First-principles data

compound & space group & case & method & remark & result \\
\hline
van der Waals stack of 5 WSe$_{2}$ monolayers in AbA-BcB-AbA-BaB-AcA registry & - & anion positions in capital letters, lowest atomic plane first & LDA & not checked against measurements & lattice constant (fixed at the lone layer's) 3.252 Å; electrostatic potential step (vacuum above minus below) -67.5 mV; out-of-plane 2D polarization (positive upward) -0.598 pC/m \\
ZnEt2 adsorbed on bare anatase TiO2(101) & - & adsorbed without dissociation, 0.52/nm² & rev-vdW-DF2//r²SCAN+rVV10 & not checked against measurements & adsorption energy (negative if bound) -0.67 eV \\
isolated slab with 4 metal-atom layers built from bulk P21/c HfO$_{2}$ in the (110) orientation & - & before adsorption & one-shot HSE06 on r²SCAN+rVV10 orbitals and geometries & not checked against measurements; the k-mesh can miss a band edge & ionisation energy (mean of both faces) 6.98 eV; electron affinity (mean of both faces) 1.58 eV; calculated band gap (counting any surface states) 5.4 eV \\
NiAl & Pm-3m & shear plane (123), shear direction [-1-11], remaining stresses zero & PBEsol & the same calculation in r2SCAN missed its lab check & ideal shear strength (first peak of the true stress) 8.43 GPa \\